DFT results

SrAl$_2$Se$_4$ (space group Cccm, #66), iron incorporated on the aluminum sublattice (Fe$_\text{Al}$)
functional: r2SCAN+rVV10 with HSE06 band edges
unpaired-electron count n$_{unp}$ at a net charge of +1: 4
unpaired-electron count n$_{unp}$ at a net charge of 0: 5
unpaired-electron count n$_{unp}$ at a net charge of -1: 4
unpaired-electron count n$_{unp}$ at a net charge of -2: 3

Mg$_2$NbN$_3$ (space group C2/c, #15), carbon incorporated on the nitrogen sublattice (C$_\text{N}$), site 8f at 0.16 0.43 0.07
functional: r2SCAN with HSE06 band edges
remark: further charges may be stable
unpaired-electron count n$_{unp}$ at a net charge of 0: 1
unpaired-electron count n$_{unp}$ at a net charge of -1: 0.00

vysotskite (palladium monosulfide), phosphorus incorporated on the sulfur sublattice (P$_\text{S}$)
functional: r2SCAN with HSE06 band edges
unpaired-electron count n$_{unp}$ at a net charge of +1: 0.00
unpaired-electron count n$_{unp}$ at a net charge of 0: 1
unpaired-electron count n$_{unp}$ at a net charge of -1: 0.00

SnB4O7 (space group Pmn21), Sn vacancy
functional: r2SCAN with HSE06 band edges
remark: further charges may be stable
unpaired-electron count n$_{unp}$ at a net charge of -1: 1
unpaired-electron count n$_{unp}$ at a net charge of -2: 0.00

TiSnO$_3$ (space group P2$_1$/m, #11), nitrogen incorporated on the oxygen sublattice (N$_\text{O}$), site 2e at 0.31 0.25 0.39
functional: r2SCAN+rVV10 with HSE06 band edges
remark: further charges may be stable
unpaired-electron count n$_{unp}$ at a net charge of +3: 0.00
unpaired-electron count n$_{unp}$ at a net charge of +2: 1
unpaired-electron count n$_{unp}$ at a net charge of +1: 0.00
unpaired-electron count n$_{unp}$ at a net charge of -1: 0.00

CuZn2AlTe4 (space group I-42m), Si on Al's site
functional: r2SCAN+rVV10 with HSE06 band edges
unpaired-electron count n$_{unp}$ at a net charge of +1: 0.00
unpaired-electron count n$_{unp}$ at a net charge of 0: 1
unpaired-electron count n$_{unp}$ at a net charge of -1: 0.00

CuNb$_3$O$_8$ (space group P2$_1$/c, #14), niobium vacancy (V$_\text{Nb}$), site 4e at 0.25 0.75 0.42
functional: r2SCAN with HSE06 band edges
remark: further charges may be stable
unpaired-electron count n$_{unp}$ at a net charge of -3: 0.00
unpaired-electron count n$_{unp}$ at a net charge of -4: 1
unpaired-electron count n$_{unp}$ at a net charge of -5: 0.00

In2Te2Se (space group Cc), Se vacancy
functional: r2SCAN+rVV10 with HSE06 band edges
unpaired-electron count n$_{unp}$ at a net charge of 0: 0.00
unpaired-electron count n$_{unp}$ at a net charge of -1: 1
unpaired-electron count n$_{unp}$ at a net charge of -2: 0.00

SrB2S4 (space group P21/c), B on S's site, site 4e at 0.47 0.2 0.06
functional: r2SCAN with HSE06 band edges
remark: further charges may be stable
unpaired-electron count n$_{unp}$ at a net charge of +3: 0.00
unpaired-electron count n$_{unp}$ at a net charge of +2: 1
unpaired-electron count n$_{unp}$ at a net charge of +1: 0.00
unpaired-electron count n$_{unp}$ at a net charge of -1: 0.00
unpaired-electron count n$_{unp}$ at a net charge of -2: 1

Ba$_2$InO$_3$F (space group P4/nmm, #129), potassium incorporated on the barium sublattice (K$_\text{Ba}$), site 2c at 0.25 0.25 0.38
functional: r2SCAN with HSE06 band edges
remark: further charges may be stable
unpaired-electron count n$_{unp}$ at a net charge of 0: 1
unpaired-electron count n$_{unp}$ at a net charge of -1: 0.00

BaCaMgSbP (space group Cmc2$_1$, #36), oxygen incorporated on the antimony sublattice (O$_\text{Sb}$)
functional: r2SCAN+rVV10 with HSE06 band edges
unpaired-electron count n$_{unp}$ at a net charge of +1: 0.00
unpaired-electron count n$_{unp}$ at a net charge of 0: 1

Pb2ZrTiO6 (space group R3m), Ni on Ti's site
functional: r2SCAN with HSE06 band edges
unpaired-electron count n$_{unp}$ at a net charge of +2: 0.00
unpaired-electron count n$_{unp}$ at a net charge of 0: 0.00
unpaired-electron count n$_{unp}$ at a net charge of -1: 1
unpaired-electron count n$_{unp}$ at a net charge of -2: 2
unpaired-electron count n$_{unp}$ at a net charge of -4: 0.00